Calculated properties

We ran HSE06 on lithium replacing gallium neighboring titanium replacing gallium in beta-gallia (space group No. 12) (charge 0, spin 1/2, on the Ga site with 4 O at a mean 1.84 Å and the Ga site with 6 O at a mean 2.00 Å, about C1 symmetry, nucleus: Li with 4 O at 1.84 to 1.95 Å, part of the defect, 1.95 Å from the atom with the most spin) and found that its ⁷Li A-tensor eigenvalue with the smallest absolute value is 2.87 MHz, its intermediate-magnitude principal value of the ⁷Li hyperfine tensor is -5.26 MHz and its ⁷Li A-tensor eigenvalue with the largest absolute value is -6.03 MHz. We ran B3LYP-D4/C-PCM on the first transition state in the aqueous oxidation of the Si-H bond of Si(OH)-H on an edge of a ten-atom cage cut from silicon and capped with H, as on a (100) face (a cluster model of silicon) by H2O2 with NH3 (3 further explicit waters, etchant at 1 mol/L, its parts already together, multistep oxidation; at this point: Si-O forms and H transfer) and found that its distance between the central Si and the leaving H is 1.470 Å, its magnitude of the imaginary vibrational frequency is 798 1/cm, its length of the forming Si–O bond is 2.448 Å and its forming bond–leaving group bond angle is 73 degrees. When O-precovered Mo(110) (8.0 O per nm²) with adsorbed CH3OH (1.12 nm² cell) is calculated with rev-vdW-DF2 (remark: this method missed its lab check on clean surfaces), the energy of adsorption (negative = exothermic) is -0.91 eV and the change in adsorption energy relative to the clean surface (positive = weaker binding) is -0.07 eV. We ran PBEsol on the band of the O-H stretch of weakly hydrogen-bonded OH bonded to Si (the higher in wavenumber of 2 such; 2 modes per cell) at the reacting site before the step O-SiMe3* + BCl3 → O-BCl2* + SiMe3Cl (earlier: SiMe3(NMe2) binds at O-H and loses NMe2 as HNMe2) on α-cristobalite SiO2(101) surface with 4.9 single silanol groups per nm² (1.6 nm² cell) (remark: such values missed their lab check in r2SCAN+rVV10) and found that its harmonic vibrational frequency (intensity-weighted average) is 3575 1/cm. When a dangling bond on a Si atom bonded to three N, with Br added, near the interface of SiO2 on Si3N4 (6.8 Å into the amorphous Si3N4 from interface 1) is calculated with HSE06 (remark: one site in one model; a nearby site is lower; a lower state of another sort isn't counted; the site was built around H, so may be tight; a lower structure may be missing; not checked against measurements), the energy gain on capture of a free Br atom (positive if bound) without change of the charge state 0 is 2.61 eV. When the reaction AlH* → Al* + H* on Al-terminated Ni2Al3(10-11) is calculated with RPBE//rev-vdW-DF2 (remark: this method puts whole depositions too far uphill), the ΔEr (each adsorbed species calculated separately) is -0.22 eV. We ran harmonic transition-state theory on r²SCAN+rVV10//rev-vdW-DF2 on the reaction IrCp(CO)2* → Ir(CO)2* + (Cp)* on Ir(111) precovered with 3.7 NH per nm² (1.61 nm² cell) (remark: the same calculation in rev-vdW-DF2 missed its lab check on clean surfaces' barriers; an adsorbate's ring lies on the surface, and has nearly left its metal; the layer has a lower arrangement that the search missed; the search may have missed a lower arrangement of the layer; may be too fast, as any rise to the separated fragments isn't counted) and found that its log10 of the rate constant of the forward reaction in s⁻¹ at 200 °C is 8.7, its log10 of the rate constant of the forward reaction in s⁻¹ at 300 °C is 9.6 and its log10 of the rate constant of the forward reaction in s⁻¹ at 400 °C is 10.3. When an O atom (bonded to 1 Zn at 1.98 Å and 3 In at 2.11 to 2.34 Å; 4.7 Å from the defect's centre; 2.4 Å into the amorphous In3GaZn2O8 from the interface) at an O vacancy (charge 0; 5.2 Å into the amorphous In3GaZn2O8 from the interface) in a stack of a-Al2O3 on a-In3GaZn2O8 is calculated with HSE06 ΔSCF (remark: atoms' shifts narrowly missed their lab check; one small model of the interface), the ΔBE(O 1s) vs. the interior mean of defect-free amorphous In3GaZn2O8 is 0.12 eV. When B on O's site in B-Ta2O5 (space group C2/c) (on the 8f site with 2 Ta neighbours at a mean 1.92 Å) is calculated with DD-RSH-CAM (remark: an unsure finite-size correction), the transition level ε(3+/5+) measured from the VBM is 4.21 eV and the transition level ε(3+/5+) measured down from the CBM is 1.43 eV. When a free-standing 1.83 nm thick (112) film of Pt2Si (diplatinum silicide) (space group No. 139) (9 atomic layers, 300 K, current along [1-10]) is calculated with r2SCAN (remark: not checked against measurements), the ballistic conductance per unit width is 8.06 G₀/nm, the Sharvin conductance per unit area is 0.341 ×10¹⁵ S/m², the ballistic G/A as a fraction of the bulk value is 0.632 and the conductivity relative to bulk at the same constant relaxation time is 0.390. When a C atom (bonded to 3 H and C; 1.6 Å above the adsorbate-free surface's top heavy atom) of intact adsorbed Hf(NEt2)4 on hydroxyl-covered monoclinic HfO2(-111) with OH densities of 2.3 nm⁻² (terminal) and 2.3 nm⁻² (bridging) (coverage 0.57 per nm²) is calculated with r²SCAN+rVV10 (remark: at best metastable, as a reacted form is lower), the minimum C–H bond length is 1.09 Å, the longest C–H bond length is 1.10 Å and the bond distance R(C–C) is 1.53 Å. When a Mo atom (in ClMoO2; bonded to 2 O and Cl, and to Si of the surface) of reacted MoO2Cl2 (split into ClMoO2 (on Si) and Cl (on Si)) on bare silicon (111) in the adatom and rest-atom (2×2) reconstruction (coverage 0.65 per nm²) is calculated with r²SCAN ΔSCF on r²SCAN+rVV10 geometries (remark: its lab check passed, but had no case like this; the real surface's full reconstruction is left out; its calibration, in a metal, may not carry over; other products may be lower; less sure, as electrons probably drifted into a level that the hole pulls down; about the mean of a spin-split line; less sure for a transition metal in a compound), the Mo 3d5/2 core ionization energy (relative to the vacuum level of the surface with no adsorbate, calibrated using one experimental peak) is 233.86 eV.